Simulation summary

RPBE//rev-vdW-DF2 run on the reaction WH2Cp2(g) + 26 O3(g) → W(s) + 10 CO2(g) + 26 O2(g) + 6 H2O(g) (remark: this method missed its lab check, putting depositions too far uphill) finished: ΔEel for the reaction = -93.18 eV, reaction free energy at 200 °C with each gas at 1 bar = -102.97 eV, reaction free energy at 300 °C with each gas at 1 bar = -105.15 eV, reaction free energy at 400 °C with each gas at 1 bar = -107.27 eV
RPBE//rev-vdW-DF2 run on reaction Mo(C₆H₆)₂(gas) + 2/3 Si₃H₈(gas) ⟶ MoSi₂(solid) + 2 C₆H₆(gas) + 8/3 H₂(gas) (remark: this method missed its lab check, putting depositions too far uphill) finished: ΔEel for the reaction = -3.36 eV, reaction free energy at 200 °C with each gas at 1 bar = -5.05 eV, reaction free energy at 300 °C with each gas at 1 bar = -5.38 eV, reaction free energy at 400 °C with each gas at 1 bar = -5.71 eV
RPBE//rev-vdW-DF2 run on reaction MoH2Cp2(g) + 2/3 H2(g) → Mo(s) + 10/3 CH3CCH(g) (remark: this method missed its lab check, putting depositions too far uphill) finished: ΔEel for the reaction = 3.44 eV, reaction free energy at 200 °C with each gas at 1 bar = 1.62 eV, reaction free energy at 300 °C with each gas at 1 bar = 1.24 eV, reaction free energy at 400 °C with each gas at 1 bar = 0.85 eV
optB88-vdW//rev-vdW-DF2 run on reaction Pt(acac)2(g) + 2 AlH3(N(CH3)3)(g) → Pt(s) + 2 AlH2(acac)(g) + 2 N(CH3)3(g) + H2(g), acac: acetylacetonate (remark: this method missed its lab check, putting depositions too far uphill) finished: ΔEel for the reaction = -3.68 eV, reaction free energy at 200 °C with each gas at 1 bar = -5.23 eV, reaction free energy at 300 °C with each gas at 1 bar = -5.52 eV, reaction free energy at 400 °C with each gas at 1 bar = -5.81 eV
rev-vdW-DF2 run on reaction Ni(tmeda)Cl2(g) → Ni(s) + tmeda(g) + Cl2(g), tmeda: tetramethylethylenediamine (remark: this method missed its lab check, putting depositions too far uphill) finished: ΔEel for the reaction = 2.37 eV, reaction free energy at 200 °C with each gas at 1 bar = 1.42 eV, reaction free energy at 300 °C with each gas at 1 bar = 1.25 eV, reaction free energy at 400 °C with each gas at 1 bar = 1.08 eV
RPBE//rev-vdW-DF2 run on reaction Ir(EtCp)(chd)(g) + 39/2 O3(g) → Ir(s) + C6H6(g) + 7 CO2(g) + 39/2 O2(g) + 11/2 H2O(g), chd: 1,3-cyclohexadiene (remark: this method missed its lab check, putting depositions too far uphill) finished: ΔEel for the reaction = -69.64 eV, reaction free energy at 200 °C with each gas at 1 bar = -78.08 eV, reaction free energy at 300 °C with each gas at 1 bar = -79.90 eV, reaction free energy at 400 °C with each gas at 1 bar = -81.68 eV
optB88-vdW//rev-vdW-DF2 run on reaction Ti(N(CH3)2)2Cl2(g) + 4 SiH4(g) → TiSi2(s) + 2 CH3NCH2(g) + 2 SiH3Cl(g) + 6 H2(g) (remark: this method missed its lab check, putting depositions too far uphill) finished: ΔEel for the reaction = 3.09 eV, reaction free energy at 200 °C with each gas at 1 bar = -0.24 eV, reaction free energy at 300 °C with each gas at 1 bar = -0.83 eV, reaction free energy at 400 °C with each gas at 1 bar = -1.44 eV
RPBE//rev-vdW-DF2 run on reaction Ru(Me-amd)2(CO)2(g) + HCHO(g) → Ru(s) + 2 C2H2(g) + 4 HCN(g) + 3 CO(g) + 6 H2(g), Me-amd: N,N'-dimethylacetamidinate (remark: this method missed its lab check, putting depositions too far uphill) finished: ΔEel for the reaction = 12.42 eV, reaction free energy at 200 °C with each gas at 1 bar = 1.83 eV, reaction free energy at 300 °C with each gas at 1 bar = 0.01 eV, reaction free energy at 400 °C with each gas at 1 bar = -1.82 eV
r2SCAN+rVV10//rev-vdW-DF2 run on reaction CuI(g) → Cu(s) + 1/2 I2(g) (remark: this method missed its lab check, putting depositions too far uphill) finished: ΔEel for the reaction = -1.96 eV, reaction free energy at 200 °C with each gas at 1 bar = -1.49 eV, reaction free energy at 300 °C with each gas at 1 bar = -1.40 eV, reaction free energy at 400 °C with each gas at 1 bar = -1.30 eV
RPBE//rev-vdW-DF2 run on overall reaction Co(CO)₄(g) + 2 SiH₃CH₃(g) = CoSi₂(s) + 4 CO(g) + 2 H₂(g) + 2 CH₄(g) (remark: this method missed its lab check, putting depositions too far uphill) finished: ΔEel for the reaction = 0.30 eV, reaction free energy at 200 °C with each gas at 1 bar = -2.61 eV, reaction free energy at 300 °C with each gas at 1 bar = -3.17 eV, reaction free energy at 400 °C with each gas at 1 bar = -3.74 eV
optB88-vdW//rev-vdW-DF2 run on the reaction Co(CH2CHCH2)(CO)3(g) + 3 O3(g) → Co(s) + 6 CO2(g) + 5/2 H2(g) (remark: this method missed its lab check, putting depositions too far uphill) finished: ΔEel for the reaction = -23.06 eV, reaction free energy at 200 °C with each gas at 1 bar = -25.76 eV, reaction free energy at 300 °C with each gas at 1 bar = -26.27 eV, reaction free energy at 400 °C with each gas at 1 bar = -26.77 eV